First-principles data

rev-vdW-DF2 on r2SCAN+rVV10 geometries run on amorphous Si44N62H26 (a model of SiN:H at 20 at.% H concentration), reaction Si-N + H2S → Si-SH + H-N of one molecule with one Si-N bond, at one 1.75 Å bond picked as typical, with the attacked Si bonded to 4 N, and the leaving N to 3 Si at angles of 112° and 124° to the bond (remark: barely checked against measurements; the glass is a bond-switching model; other bonds change too; probably about 0.2 eV too low, to judge by coupled cluster on molecules; the attacked bond doesn't fully break) finished: transition state energy E_TS (referenced to the free gas and pristine glass) = 5.71 eV, E_act with respect to the molecule's most favorable state next to the bond = 4.81 eV
scalar-relativistic Hartree-Fock run on an isolated pair of neutral V and Cr atoms, lowest electronic state found, relative to the separate atoms (remark: not checked against measurements) finished: interaction energy ΔE_int at 0.5 Å = 1035.0 eV, interaction energy ΔE_int at 0.6 Å = 532.9 eV, interaction energy ΔE_int at 0.7 Å = 284.5 eV, interaction energy ΔE_int at 0.8 Å = 159.2 eV, interaction energy ΔE_int at 0.9 Å = 94.15 eV, interaction energy ΔE_int at 1 Å = 58.20 eV
rev-vdW-DF2 run on decomposition of surface-bound BH2Cl to surface-bound BH2 and chlorine adatom on Rh(211) (remark: not checked against measurements) finished: reaction energy at infinite separation of the adsorbed species = -0.71 eV
transition-state theory on r2SCAN+rVV10 run on amorphous Si3N4 with 4.3 NH2 and 4.3 NH per nm², reaction N-H* + HfCp2Cl2 → N-Hf(C5H5)2Cl* + HCl (HfCp2Cl2 = dichlorobis(cyclopentadienyl)hafnium) at a full inhibitor layer of acetylacetone (enol) (bound by Hacac + NH2* → C5H7O2* + NH3; 3.4 per nm²), less one molecule per cell,, 1.16 nm² cell, gas at 10 Pa (remark: not checked against measurements; from a constrained structure, not a true saddle; its edge-sharing tetrahedra may be unusually reactive; one patch of a glass that a learned potential made; the products lie above the transition state; the slab has a lower form; with estimated vibrations) finished: Arrhenius E_a of the reaction from the adsorbed state at 250 °C = 2.65 eV, log10(A / s⁻¹) for the reaction from the adsorbed state at 250 °C = 11.3, log k (base 10, k in s⁻¹) for the surface reaction from the adsorbed state at 250 °C = -14.2, log10 of the fraction of impinging molecules that react at 250 °C = -23.8